Calculated properties

Formula	Case	Method	Quadrupole coupling eQVzz/h of ⁶⁹Ga [MHz]	Net spin on the atom (in its Voronoi cell) [electrons]
hexagonal gallium nitride	As$_\text{N}$–Zn$_\text{Ga}$, charge 0, spin 1/2, about Cs symmetry, nucleus: Ga with 3 N at 1.92 to 1.93 Å and 1 As at 2.29 Å, 2.29 Å from the atom with the most spin	PBEsol on HSE06 geometries	13.5	0.012